First-principles data

| crystal | symmetry | functional | result |
|---|---|---|---|
| Rb4BeO3 | P-1 | r2SCAN | elastic constant (C45) 0.2 GPa; elastic constant (C46) -0.6 GPa; elastic constant (C56) 2.3 GPa |
| Sc3Mg2 | P4/mmm | r2SCAN | electrons outside the atoms per formula unit 0.29 |
| Ca1 F9 Rb3 Zn2 | P-3m1 | r2SCAN | mean electron mass 0.52 electron masses |
| NH4Fe(HPO3)2 | P63mc | r2SCAN+U+rVV10 shifted to the HSE06 gap | onset of direct absorption at 1 per μm 3.89 eV; theoretical onset above band gap 0.14 eV; onset of direct absorption at 10 per μm 4.24 eV; direct absorption at 589 nm 0.00 per μm; efficiency of an ideal solar cell 0.5 μm thick by direct absorption 0.2 % |
| Cu4 Hf1 Si2 | P4<sub>2</sub>/mnm | r2SCAN | permittivity at 633 nm (ε1) 0.96; permittivity at 633 nm (ε2) 15 |
| Ba4 Nb3 O12 Sc1 | Im-3m | r2SCAN | mean Bader basin volume (Ba) 21.5 Å³; mean Bader basin volume (Sc) 8.3 Å³; mean Bader basin volume (Nb) 9.6 Å³; mean Bader basin volume (O) 12.9 Å³ |
| FrTl3Br4 | Cmmm | r2SCAN+rVV10 shifted to the HSE06 gap | onset of direct absorption at 1 per μm 3.47 eV; theoretical onset above band gap 0.10 eV; onset of direct absorption at 10 per μm 4.07 eV; direct absorption at 589 nm 0.00 per μm; efficiency of an ideal solar cell 0.5 μm thick by direct absorption 1.3 % |
| rhombohedral SnTe | - | r2SCAN+rVV10 | field gradient Vzz (Sn) -0.79 ×10²¹ V/m²; field gradient's asymmetry (Sn) 0.00; field gradient Vzz (Te) -0.85 ×10²¹ V/m²; field gradient's asymmetry (Te) 0.00 |
| Cd1 Se4 Yb2 | Fd-3m | r2SCAN+rVV10 | plasma frequency 0.80 eV; rms Fermi velocity 1.22 ×10⁵ m/s; resistivity times mean free path 116 ×10⁻¹⁶ Ω m² |
| Mn8 Mo1 Ru3 | P3m1 | r2SCAN | energy of formation 0.1 eV per atom |
| Fe3 Mg1 O8 Zn2 | R-3m | r2SCAN+U | plasma frequency 1.49 eV; rms Fermi velocity 1.46 ×10⁵ m/s; resistivity times mean free path 34.7 ×10⁻¹⁶ Ω m²; lowest plasma frequency 0.10 eV; highest plasma frequency 1.82 eV; resistivity times mean free path along best axis 23.2 ×10⁻¹⁶ Ω m² |
| Al3 Fe1 Pd2 Ti3 | P-62m | r2SCAN | electrons per atom (filled shells, Al 3p) 2.5; band centre from the Fermi level (filled shells, Al 3p) -3.30 eV |
| Cl4 Cs1 Pd1 Tl1 | Pmmm | r2SCAN+rVV10 | nearest neighbours (Pd–Cl) 2.32 Å; nearest neighbours (Tl–Cl) 3.28 Å; nearest neighbours (Cs–Cl) 3.47 Å |
| Br1 Cl1 Mg1 | P2<sub>1</sub>/m | r2SCAN+rVV10 | mean electron mass 0.34 electron masses |
| KLi2AcSb2 | P-3m1 | r2SCAN+rVV10 | energy above hull 0.0 meV/atom; cohesive energy 3.24 eV/atom; density 4.84 g/cm³; formation energy with spin-orbit coupling -0.978 eV/atom |
| Ag1 Mg3 Y3 Zn2 | P-62m | r2SCAN | plasma frequency 3.54 eV; rms Fermi velocity 3.80 ×10⁵ m/s; resistivity times mean free path 15.7 ×10⁻¹⁶ Ω m²; lowest plasma frequency 2.73 eV; highest plasma frequency 4.77 eV; resistivity times mean free path along best axis 8.91 ×10⁻¹⁶ Ω m² |
| Al1 In1 Ni2 Pd2 Ti2 | P-4m2 | r2SCAN | reflectance (450 nm) 49 %; reflectance (550 nm) 48 %; reflectance (633 nm) 47 %; reflectance (650 nm) 46 % |
| Pd2Pt3Ga8 | Cmmm | r2SCAN | electrons per atom (filled shells, Pd 4d) 9.2; band centre from the Fermi level (filled shells, Pd 4d) -4.14 eV; electrons per atom (filled shells, Pt 5d) 9.0; band centre from the Fermi level (filled shells, Pt 5d) -4.13 eV; electrons per atom (filled shells, Ga 4s) 1.1; band centre from the Fermi level (filled shells, Ga 4s) -7.04 eV |
| C4 Hf6 Pd1 | Cmcm | r2SCAN | plasma frequency 2.92 eV; rms Fermi velocity 4.15 ×10⁵ m/s; resistivity times mean free path 25.9 ×10⁻¹⁶ Ω m²; lowest plasma frequency 1.57 eV; highest plasma frequency 3.97 eV; resistivity times mean free path along best axis 14.2 ×10⁻¹⁶ Ω m² |
| Ag1 Ni4 Zn5 | P4/mmm | r2SCAN | width of hyperbolic range 0.00 eV; mean interband ε2 from 800 to 2500 nm 23 |
| O7 Te1 Th1 W1 | P2<sub>1</sub>/c | r2SCAN | theoretical least direct gap 3.74 eV; theoretical band gap with spin-orbit coupling 3.68 eV |
| Al3 Au1 Ge2 Mg3 | P-62m | r2SCAN | states at the Fermi level 0.21 per eV per atom |
| Ru3 Ta1 | P6<sub>3</sub>/mmc | r2SCAN | nearest neighbours (Ru–Ru) 2.70 Å; nearest neighbours (Ta–Ru) 2.70 Å |
| CrMnAs2 | Pmma | r2SCAN | plasma frequency 3.82 eV; rms Fermi velocity 5.23 ×10⁵ m/s; resistivity times mean free path 18.9 ×10⁻¹⁶ Ω m²; lowest plasma frequency 3.33 eV; highest plasma frequency 4.08 eV; resistivity times mean free path along best axis 16.6 ×10⁻¹⁶ Ω m² |